Computed values

According to r²SCAN + spin-orbit coupling, conduction electrons in As1 O5 Ta1 [P4/n, No. 85] has a largest ratio of power factor to scattering time at 300 K of 5.4 ×10¹⁰ W/(m K² s), a largest ratio of power factor to scattering time at 600 K of 15 ×10¹⁰ W/(m K² s) and a largest ratio of power factor to scattering time at 900 K of 30 ×10¹⁰ W/(m K² s).

At the DFT-r2SCAN level, X1-erbium monosilicate (at 600 K) shows a lattice thermal conductivity κL in the a direction of 1.4 W/m-K, a lattice contribution to the b-axis thermal conductivity of 1.9 W/m-K and a lattice thermal conductivity along the c axis of 1.9 W/m-K.

According to DFT-r2SCAN, Bi1 O6 Sb1 Sn1 [P-31c, No. 163] (at 300 K) has a wavenumber below which modes carry 50% of the heat in a polycrystal with 100 nm grains of 81 cm⁻¹ and a wavenumber below which modes carry 90% of the heat in a polycrystal with 100 nm grains of 339 cm⁻¹.

At the DFT-r2SCAN level, calcium scandate [Pnma, No. 62] (at 300 K) shows a wavenumber below which modes carry 50% of the heat in a polycrystal with 100 nm grains of 131 cm⁻¹ and a wavenumber below which modes carry 90% of the heat in a polycrystal with 100 nm grains of 299 cm⁻¹.

At the DFT-HSE06 level, alpha-niobium oxyphosphate shows an ε∞ of 3.60, an optical index n of 1.90, a birefringence Δn of 0.006, a below-bandgap Fresnel reflectance of 0.096 and an electronic polarisability of 9.37 Å³ per formula unit.

At the DFT-r2SCAN level, Al2 Co1 Y1 [Cmcm, No. 63] shows a mean Y on-site force constant of 103 N/m, a mean Co on-site force constant of 127 N/m and a mean Al on-site force constant of 119 N/m.

At the r²SCAN+rVV10 level, Ga4TeSe3 [P63mc] shows a mean Ga on-site force constant of 146 N/m, a mean Te on-site force constant of 138 N/m and a mean Se on-site force constant of 120 N/m.

At the DFT-r2SCAN level, Cs2 F6 Th1 [Immm, No. 71] (at 300 K) shows a median heat-carrier speed in the least thermally conductive direction of 1.1 km/s and a median τph (heat carriers, lowest-κ direction) of 8.4 ps.

At the r²SCAN+rVV10 level, Ho1 Te2 Tl1 [R-3m, No. 166] shows a mean Tl on-site force constant of 25 N/m, a mean Ho on-site force constant of 95 N/m and a mean Te on-site force constant of 75 N/m.

At the DFT-r2SCAN level, Bi5 O12 Y3 [I-43m, No. 217] (at 300 K) shows a lattice heat conductivity of 1.2 W/m-K, a lattice thermal conductivity κl in the absence of isotopic disorder of 1.2 W/m-K, a lattice thermal conductivity including grain-boundary scattering (100 nm grains) of 1.0 W/m-K, a lattice thermal diffusivity αL of 0.60 mm²/s, a ρc_v of 2.06 MJ/(m³ K) and an anharmonic phonon line width in % of frequency (heat-capacity-weighted average) of 5.5.

At the r²SCAN + spin-orbit coupling level, mobile holes (h⁺) in sodium tellurate [Pbcn, No. 60] (remark: The holes are so heavy that they may hop rather than move in bands, which the calculation assumes) shows a Seebeck coefficient α for a doping density of 1e+18/cm³ at 300 K of 702 μV K⁻¹, a Seebeck coefficient α for a doping density of 1e+19/cm³ at 300 K of 504 μV K⁻¹, a Seebeck coefficient α for a doping density of 1e+20/cm³ at 300 K of 309 μV K⁻¹ and a Seebeck coefficient α for a doping density of 1e+21/cm³ at 300 K of 136 μV K⁻¹.

According to DFT-r2SCAN, N2 O3 Ti3 [Cm, No. 8] (at 600 K) has a lattice thermal conductivity along the a axis within a single 100 nm grain of 3.1 W/m-K, a grain-interior phonon thermal conductivity parallel to b at 100 nm grain size of 4.2 W/m-K and a κL along c in a single 100 nm grain of 4.0 W/m-K.

According to r²SCAN+rVV10, NiMnS4 [C2/m] (at 600 K) has a median heat-carrier speed in the least thermally conductive direction of 0.89 km/s and a median τph (heat carriers, lowest-κ direction) of 17 ps.

According to r²SCAN + spin-orbit coupling, mobile holes (h⁺) in Cl1 H1 Sc1 [R-3m, No. 166] (remark: The undoped crystal's own electrons and holes change the coefficient by 10 μV/K or more up to 10²⁰ per cm³ at 300 K, up to 10²¹ at 600 K and up to 10²¹ at 900 K, and the second set's often at heavier doping and lower temperature too. Those values, of which some even have their sign reversed, hang on the overlap, and on giving electrons and holes the same relaxation time. r2SCAN can close a real gap. HSE06 gives these bands no gap) has a Seebeck coefficient α for a doping density of 1e+18/cm³ at 300 K of -31 μV K⁻¹, a Seebeck coefficient α for a doping density of 1e+19/cm³ at 300 K of -31 μV K⁻¹, a Seebeck coefficient α for a doping density of 1e+20/cm³ at 300 K of -30 μV K⁻¹ and a Seebeck coefficient α for a doping density of 1e+21/cm³ at 300 K of 9 μV K⁻¹.

At the DFT-r2SCAN level, InAlN2 [Pmc21] shows a heat capacity per unit mass at 300 K of 0.411 J/(g K).

At the DFT-r2SCAN level, S3 Sc1 U1 [Cmcm, No. 63] (at 600 K) shows a median heat-carrier speed in the least thermally conductive direction of 2.1 km/s and a median τph (heat carriers, lowest-κ direction) of 19 ps.

According to HSE06 + spin-orbit coupling, electrons in BiIn2Te4 [P4/nnc] has a Seebeck coefficient α for a doping density of 1e+18/cm³ at 600 K of -700 μV K⁻¹, a Seebeck coefficient α for a doping density of 1e+19/cm³ at 600 K of -502 μV K⁻¹, a Seebeck coefficient α for a doping density of 1e+20/cm³ at 600 K of -303 μV K⁻¹ and a Seebeck coefficient α for a doping density of 1e+21/cm³ at 600 K of -102 μV K⁻¹.

At the DFT-r2SCAN level, Nb3 S4 [P6_3/m, No. 176] shows a resistivity ρ at 300 K of 390.0 μΩ cm.

According to r²SCAN and HSE06, Gd1 O6 Sb1 Sr2 [P2_1/c, No. 14] has a highest longitudinal-optic (LO) polar mode frequency of 708 cm⁻¹.

According to r²SCAN and HSE06, Ir1 O6 Pd1 Sr1 [P-31c, No. 163] has an ε∞ of 6.76, an ionic dielectric constant of 6.93, an optical index n of 2.60, a birefringence Δn of 0.952, a below-bandgap Fresnel reflectance of 0.198 and an electronic polarisability of 19.7 Å³ per formula unit.

At the DFT-r2SCAN level, scandium(III) sulfide [R-3, No. 148] shows a max. phonon frequency of 407 cm⁻¹, an ωLO,max at Γ of 407 cm⁻¹, an average phonon frequency of 226 cm⁻¹, a θD (from mean phonon frequency) of 434 K, a largest gap in the vibrational density of states (VDOS) of 0 cm⁻¹ and a ZPE of 42.1 meV atom⁻¹.

At the DFT-r2SCAN level, Co1 Pa1 S3 Tl1 [Cmcm, No. 63] shows an average phonon frequency of 164 cm⁻¹, a θD (from mean phonon frequency) of 314 K, a largest gap in the vibrational density of states (VDOS) of 52 cm⁻¹, a ZPE of 30.4 meV atom⁻¹ and an isochoric specific heat capacity (298 K) of 0.237 J/(g K).

According to r²SCAN+rVV10 and r²SCAN, Mo3 S6 Se2 W1 [P3m1, No. 156] has a vibrational frequency with the highest IR intensity of 294 cm⁻¹, an IR intensity of the most intense mode of 98.7 km/mol, an IR intensity summed over all modes of 200 km/mol and a highest longitudinal-optic (LO) polar mode frequency of 468 cm⁻¹.

At the DFT-r2SCAN level, Rh1 Sn1 Ti1 [Cm, No. 8] (at 300 K) shows a median mean free path (MFP) of heat-conducting phonons of 55 nm, a median group velocity of heat-carrying phonons of 2.5 km/s and a median lifetime of the phonons responsible for heat conduction of 20 ps.

According to DFT-r2SCAN, Heusler TmPd2In has a critical temperature Tc (Coulomb pseudopotential μ* = 0.10, 4f moments excluded) of 1.1 K and a critical temperature Tc (Coulomb pseudopotential μ* = 0.16, 4f moments excluded) of 0.35 K.

At the DFT-r2SCAN level, As1 Ba1 Mn2 P1 [I4mm, No. 107] shows a root-mean-square displacement of barium along the c axis at 298 K of 0.112 angstrom, an rms thermal displacement of Ba atoms normal to the c axis at 298 K of 0.111 angstrom, a root-mean-square displacement of manganese along the c axis at 298 K of 0.099 angstrom, an rms thermal displacement of Mn atoms normal to the c axis at 298 K of 0.086 angstrom, a root-mean-square displacement of arsenic along the c axis at 298 K of 0.090 angstrom and an rms thermal displacement of As atoms normal to the c axis at 298 K of 0.090 angstrom.

At the PBEsol+U level, Ca3 Cu2 O5 [Immm, No. 71] shows a static relative permittivity of 16.5.

According to HSE06 + spin-orbit coupling, mobile holes (h⁺) in black phosphorus has a Seebeck coefficient α for a doping density of 1e+18/cm³ at 300 K of 346 μV K⁻¹, a Seebeck coefficient α for a doping density of 1e+19/cm³ at 300 K of 163 μV K⁻¹ and a Seebeck coefficient α for a doping density of 1e+20/cm³ at 300 K of 46 μV K⁻¹.

According to DFT-r2SCAN, B6 Ni12 Y1 [R-3m, No. 166] has a phonon energy at 50% accumulation of the 77 K electrical resistivity of 18 meV.

According to DFT-r2SCAN, Tb2O(SeO3)2 [P42/ncm] has a phonon free energy at 50 K of 64 meV atom⁻¹, a phonon free energy at 100 K of 63 meV atom⁻¹, a phonon free energy at 200 K of 52 meV atom⁻¹, a phonon free energy at 298 K of 34 meV atom⁻¹, a phonon free energy at 600 K of -59 meV atom⁻¹ and a phonon free energy at 1000 K of -237 meV atom⁻¹.

According to r²SCAN + spin-orbit coupling, conduction electrons in Mg1 S1 Se1 Zn1 [P3m1, No. 156] has a Seebeck coefficient α for a doping density of 1e+18/cm³ at 300 K of -293 μV K⁻¹, a Seebeck coefficient α for a doping density of 1e+19/cm³ at 300 K of -120 μV K⁻¹ and a Seebeck coefficient α for a doping density of 1e+20/cm³ at 300 K of -32 μV K⁻¹.

According to DFT-r2SCAN, NiPd3S4 [P42/m] (at 300 K) has a third-order anharmonic force in classically sampled thermal configurations as a percent of the harmonic force of 15, a 4ph percentage of the scattering rate of heat-carrying modes of 12 and a coherences' conductivity κC as a percentage of total lattice thermal conductivity of 1.